Crystal & System & Theory & Remark & Ir 4f7/2 core-level binding energy relative to EF (calibrated against one experimental peak) [eV] & Ir 4f7/2 core-level shift with respect to the substrate line [eV] \\
\hline
bare Ir(111) & surface Ir atom (bonded to H and 9 Ir, and to C of the adsorbate; 0.2 Å above the adsorbate-free surface's top heavy atom) beside reacted CH2 (split into CH (on Ir) and H (on Ir)), coverage 0.98 per nm² & PBEsol ΔSCF on r²SCAN+rVV10 geometries & other products may be lower & 60.81 & 0.00 \\